Simulation summary

LuYS3 (space group Pnma) by HSE06 hybrid DFT → calculated Eg 3.05 eV
NaAgZnGeO4 (space group I-4) by HSE06 hybrid DFT → calculated Eg 2.45 eV